Simulation summary

Formula; Space group; System; Method; Result; experimental value
Zr3CdO; Pm-3m; -; DFT-r2SCAN; net magnetic moment μ 0.0 Bohr magnetons per atom; -
Tl4(I2)(IO3)2I2; C2/m, No. 12; -; r2SCAN+rVV10; volume per atom 27 Å³ per atom; -
YCu2Si2; I4/mmm, No. 139; -; DFT-r2SCAN; "solar absorptance of a flat surface 46 %; plasmonic quality factor −ε_1/ε_2 at 800 nm 0.00; 800 nm reflectivity 52 %; light transmittance τ_v of a layer of thickness 10 nm under daylight illumination 28 %; reflectance contrast between polarisations at 800 nm 1 points; second-largest principal plasma energy ħω_p as a fraction of the largest 1"; -
InAlSb2; R3m; -; r2SCAN+rVV10; "calculated Kane energy E_P of the lowest direct interband transition 10.05 eV; calculated offset of the absorption edge above E_g 0.16 eV"; -
YCF2; R-3m, No. 166; -; r2SCAN+D4; formation energy from the elements -2.9 eV atom⁻¹; -
RbInMo2O8 (rubidium indium molybdate); R-3, No. 148; -; DFT-HSE06; calculated minimum direct energy gap 5.45 eV; -
CrP4 (chromium tetraphosphide); C2/c, No. 15; -; DFT-PBEsol; "minimum optical phonon frequency at q = 0 164 cm⁻¹; maximum phonon frequency ω_max at the Gamma point (no NAC) 531 cm⁻¹; RMS phonon frequency 351 cm⁻¹"; -
BaMgTa2O6; Fm-3m, No. 225; -; DFT-PBEsol; net magnetic moment μ 0.0 Bohr magnetons per atom; -
GaSiSe; R-3m, No. 166; -; HSE06+D3; volume per atom 22 Å³ per atom; -
RaZn2As2; I4/mmm; -; r2SCAN+rVV10; "highest hole effective mass in any crystal direction 0.87 m_e; splitting between the top two valence bands at the VBM 0.18 eV; minimum CB to CB+1 separation ΔE_min around the CBM 0.93 eV; smallest energy separation to the next band among states near the valence band maximum 0.11 eV; average effective mass of the heavier carrier 0.34 m_e; electron vs. hole anisotropy contrast 37.0"; -
BaWO2F4; Cm, No. 8; -; DFT-HSE06; calculated minimum direct energy gap 5.73 eV; -
SnS (tin monosulfide); Ama2, No. 40; -; DFT-r2SCAN; "highest hole effective mass in any crystal direction 0.67 m_e; splitting between the top two valence bands at the VBM 1.59 eV; minimum CB to CB+1 separation ΔE_min around the CBM 2.59 eV; smallest energy separation to the next band among states near the valence band maximum 1.18 eV; mean in-plane m_e* (r²SCAN) 0.79 m_e"; SnS (orthorhombic, Pnma): hole mass = 0.95 m_e (density-of-states)
Zr5BeBi3; P63/mcm; -; a learned potential, at 300 K with vibrations, on a structure that the potential relaxed and DFT didn't; finite-temperature volume V at room temperature (MLIP, vibrations included) 21.15 Å³ per atom; -
Nb3Ru; P4/mmm, No. 123; -; DFT-r2SCAN; "minimum over directions of the r2SCAN phonon-limited resistivity ρ at room temperature 8.03 micro-ohm cm; maximum-to-minimum directional resistivity ratio from the r²SCAN functional 1.28; phonon-limited electrical resistivity at 77 K from the Ziman formula 1.05 micro-ohm cm; r2SCAN phonon-limited TCR at room temperature 0.38 % per K; Drude mean free time of electrons at room temperature from the r2SCAN functional 15.5 fs; ħω_p (r²SCAN) 6.03 eV"; -
Li2CdGeO4; I-42m; -; DFT-r2SCAN; electronic contribution to the dielectric constant from r2SCAN 3.39; -
La4O5S; P-3m1; temperature: 300; Boltzmann equation in PBEsol; PBEsol mean lattice thermal conductivity κ_L at room temperature 2.95 W/m-K; -